Computed values

HSE run on Al2SiO5 (Pnnm), at 4 GPa finished: theoretical bandgap = 6.94 eV; vs experimental value: Al2SiO5 (andalusite, Pnnm) at ambient pressure: band gap 9.2 eV (300 K, normal-incidence specular reflectance)
HSE run on Pb4GaTaO8 (#65), at 4 GPa finished: electron effective mass m* = 0.34 m_e